compound, system, method, remark, isotropic ²⁷Al HFCC [MHz], ²⁷Al dipolar hyperfine coupling b (A_∥ = a_iso + 2b) [MHz]
aluminum nitride, "Fe dopant on an Al site, charge +1, spin 2, about C3v symmetry, nucleus: Al with 4 N at 1.87 to 1.90 Å, 3.14 Å from the atom with the most spin, mean of 6 alike", hybrid DFT (HSE06), the isotropic part lacks core polarization, 4.13, 0.86
sapphire (alumina), "complex formed by a Ca dopant on an Al site and a H interstitial, charge +2, spin 1, about C1 symmetry, nucleus: Al with 6 O at 1.80 to 2.19 Å, 2.19 Å from the atom with the most spin", DD-PBE0 on HSE06 geometries, the isotropic part lacks core polarization, -12.9, 0.31